Simulation summary

According to LDA (VWN), TiWCN (Cm) has a D(E) averaged from about 0.4 eV below to about 0.4 eV above EF of 0.412 states/eV per atom.
At the DFT-PBEsol level, PtAl (R-3m) shows a bulk modulus of 191 GPa.